| formula | functional | remark | E<sub>th</sub> (thermochemical, 0 K) [eV] |
|---|---|---|---|
| dissociative electron ionisation of an isolated SiCl(SH) molecule giving neutral Si(SH), Cl⁺ and 2 outgoing electrons | CCSD(T)//ωB97X-D3(BJ) | not checked against measurements | 17.20 |
| gas-phase dissociative ionization e⁻ + ZrEtCl2 → ZrEtCl + Cl⁺ + 2 e⁻ | PBE0-D3(BJ)//ωB97X-D3(BJ) | not checked against measurements; a ground state's spin is unsure | 18.28 |
| the gas-phase ion-pair formation e⁻ + IrCl(CO)2 → IrCl(CO)⁻ + CO⁺ + e⁻ | B2GP-PLYP-D3(BJ)//ωB97X-D3(BJ) | not checked against measurements | 13.38 |
| the gas-phase dissociative ionization e⁻ + GeHMe3 → GeMe3 + H⁺ + 2 e⁻ | ωB97M-V//ωB97X-D3(BJ) | not checked against measurements | 17.06 |
| the gas-phase ion-pair formation e⁻ + SiHMeCl → SiHCl⁻ + CH3⁺ + e⁻ | r2SCAN-D4//ωB97X-D3(BJ) | not checked against measurements | 11.37 |
| gas-phase dissociative ionization e⁻ + GeH3Ph → GeH3⁺ + Ph + 2 e⁻ | CCSD(T)//ωB97X-D3(BJ) | not checked against measurements | 11.75 |
| dissociative electron ionisation of an isolated CrO<sub>2</sub>Cl(NH<sub>2</sub>) molecule giving neutral CrO<sub>2</sub>(NH<sub>2</sub>), Cl⁺ and 2 outgoing electrons | ωB97M-V//ωB97X-D3(BJ) | not checked against measurements; unsure, as CCSD(T) disagrees; the double hybrid and the other functionals disagree | 15.86 |
| dipolar dissociation (DD) channel e⁻ + SbCl<sub>2</sub>(SH) → Cl⁻ + [SbCl(SH)]⁺ + e⁻ (gas phase) | r2SCAN-D4//ωB97X-D3(BJ) | not checked against measurements | 7.56 |